At the EAM (force field) level, PtPdCo$_{2}$ (C2/m, #12) shows a V/N of 13 Å³/atom.
According to PET-OMat-S (machine-learned potential), HfMoWTiO8 (Pm) has a V/N of 12 Å³/atom.
According to DFT-r2SCAN, IrAl (P3m1, #156) has an electronic DOS in a window of about ±0.2 eV centered on the Fermi energy of 0.471 states/eV per atom.
At the PBE+U level, NaNbV$_{2}$O$_{8}$ (Pmmn, #59) shows a ΔH$_{f}$ of -2.5 eV atom⁻¹.
At the DFT-r2SCAN level, HfGeSi2O8 (P3m1) shows an electron effective mass of 0.67 m_e.
According to PBE+D3(BJ), AlB7N8 (Cm) has a lattice parameter along the a axis of 14.52 angstrom, a unit cell dimension b of 2.564 angstrom, a unit cell dimension c of 8.808 angstrom, a density ρ of 2.415 g/cc, an avg. NN distance r$_{NN}$ of 1.463 angstrom and a β (conventional cell) of 115.8 deg.
At the DFT-PBE level, Hf$_{3}$Zr$_{3}$Al$_{6}$C$_{10}$ (P3m1, #156) (under 10 GPa pressure) shows an electronic DOS in a window of about ±0.4 eV centered on the Fermi energy of 0.087 states/eV per atom.
At the DFT-PBEsol level, VNbSe$_{4}$ (Cmmm, #65) (biaxial ε$_{∥}$ = +2%, (001) plane) shows a maximum first-shell V–neighbour separation r$_{max}$ of 2.536 angstrom and an ε$_{⊥}$ (normal to the (001) plane) of -1.447 %.
At the DFT-PBEsol level, T2-Ta$_{5}$B$_{2}$Si shows a ΔH$_{f}$ of -0.7 eV atom⁻¹.
At the GFN1-xTB (tight binding) level, hcp Cu (+3% (11$\bar{2}$0) biaxial strain, out-of-plane dimension fixed) shows a lowest zone-center optical phonon frequency (negative if imaginary) of 50.54 1/cm.
According to DFT-PBEsol, MnFeSn$_{4}$ (I422, #97) has a magnetic moment of 0.6 μB per atom.
According to PET-OMat-S (machine-learned potential), MoCSi (I4mm, #107) (biaxial ε$_{∥}$ = +0.8%, (001) plane) has a V/N of 13 Å³/atom.